Crystal; Case; Theory; Remark; Core-level V 2p3/2 binding-energy shift (relative to V bonded to 4 O in gaseous VO(OiPr)3) [eV]
β-Si3N4(0001) with 6.0 NH2 and 6.0 NH per nm²; "V atom (in C6H14O3V; bonded to 3 O, and to N of the surface) of the adsorbed product of the step N-H* + VO(OiPr)3 → N-VO(OiPr)2* + iPrOH, coverage 0.67 per nm²"; PBEsol ΔSCF on r²SCAN+rVV10 geometries; "not checked against measurements; the product may have lower forms; less sure, as electrons probably drifted into a level that the hole pulls down; less sure for a transition metal in a compound"; -1.95